{"compound": "Rb2ZnO2", "space_group": "#72", "method": "PBEsol", "bulk modulus B [GPa]": 41}
{"compound": "Cu3Au2Sn", "space_group": "#12", "system": "-3% biaxial strain in the (010) plane", "method": "r2SCAN+SOC", "electronic density of states near the Fermi level (within about 0.2 eV) [states/eV per atom]": 0.303, "strain energy E_s [meV/atom]": 4.712, "half-trace of the in-plane stress tensor (compression negative) [GPa]": -1.777}